formula  symmetry  case  method  result
Al3 Hf1  #12  Al_Hf⁰, 32-atom cell, Hf-rich growth conditions  GGA-PBEsol  formation energy 2.79 eV
Cd3 Ga2 Ge1 O8  #8  -  SevenNet-0 (machine-learned potential)  ΔH_f -1.42 eV/atom